Crystal, Symmetry, Functional, Film extinction coefficient at 248 nm, Re(ñ) of the film at 248 nm
calcium metavanadate, Pbcn, "r2SCAN+U with the gap of HSE06, with independent particles", 1.44, 2.88
bismuth oxysulfide, Pnnm, "r2SCAN+rVV10 with the gap of HSE06, with independent particles", 2.57, 3.09
AgBiTi₂O₆, R3, "r2SCAN with the gap of HSE06, with independent particles", 0.80, 3.03
Mg2RuB6, Pbam, "r2SCAN, with independent particles", 2.07, 2.16
Pt₂ThSe₄, I4₁/a, "r2SCAN with the gap of HSE06, with independent particles", 1.73, 2.89
lanthanum nickel borocarbide, I4/mmm, "r2SCAN, with independent particles", 1.49, 2.00
Al₂MoO₆, P4₂/mnm, "r2SCAN+U with the gap of HSE06, with independent particles", 1.60, 1.63
Ba₂NbO₄, I4/mmm, "r2SCAN, with independent particles", 0.71, 2.41
Zr₅Ta₂Nb₅O₅N₁₅, Cm, "r2SCAN with the gap of HSE06, with independent particles", 1.60, 2.81
PtCu₆, R-3m, "r2SCAN, with independent particles", 1.54, 1.64
LaAgSe₂, P2₁/c, "r2SCAN with the gap of HSE06, with independent particles", 1.71, 2.57
RbInTe₂, I4/mcm, "r2SCAN+rVV10 with the gap of HSE06, with independent particles", 1.34, 2.83